LuTaAs2 [P63/mmc] was studied in SevenNet-0 (machine-learned potential), where its bulk modulus B equals 114 GPa. Within SG4, NiRu2 [P-3m1] is found to have a bulk modulus B of 289 GPa.